Simulation summary

[RPBE//rev-vdW-DF2] SiClN(CH₃)₂* dissociation to N(CH₃)₂* + SiCl* on TaSi₂(101̄2)-Si (remark: not checked against measurements): reaction energy (each species adsorbed separately) = -0.24 eV
[optB88-vdW//rev-vdW-DF2] reaction CO* → C* + O* on Si-terminated tetragonal MoSi2(112) (remark: not checked against measurements; the surface itself rearranges): reaction energy (each species adsorbed separately) = -0.70 eV
[rev-vdW-DF2] the reaction CH4* → CH3* + H* on Ir(111) (remark: not checked against measurements): reaction energy (each species adsorbed separately) = -0.13 eV
[optB88-vdW//rev-vdW-DF2] reaction Ni(tmeda)* → Ni* + tmeda* on Ni-terminated δ-Ni2Si(100) (axes b < a < c), tmeda: tetramethylethylenediamine (remark: this method puts whole depositions too far uphill): reaction energy (each species adsorbed separately) = 0.05 eV